First-principles data

Within r2SCAN+rVV10, the reaction O-Mg(C5H5)* + N2H4 → O-Mg(NHNH2)* + CpH (co-reactant's ligand exchange; following O-H* + MgCp2 → O-Mg(C5H5)* + CpH; the grafted Mg is bonded to one O and one OH of the surface) on α-cristobalite SiO₂(101) surface with 4.9 single silanol groups/nm² (periodic cell with a 1.63 nm² cross section) is found to have a Hirshfeld charge of the reacting N atom (at the transition state) of -0.21 e and a Hirshfeld charge of the reacting H atom (at the transition state) of 0.05 e. The reaction O-H* + HfCp(NMe2)3 → O-Hf(C5H5)(NMe2)2* + HNMe2 (first ligand exchange) on OH-covered a-InGaZnO₄ with 6.9 OH sites per nm² (periodic cell with a 1.16 nm² cross section) was studied in r2SCAN+rVV10 (remark: one patch of a glass that a learned potential made), where its Hirshfeld charge of the reacting N atom (at the transition state) equals -0.21 e, its highest occupied level of the slab (after the step, with any gaseous product gone, relative to vacuum) equals -4.98 eV, its lowest unoccupied level of the slab (after the step, with any gaseous product gone, relative to vacuum) equals -3.69 eV and its change in the cell's outward dipole (after the step, with any gaseous product gone, from the surface before the step) equals 0.20 e Å.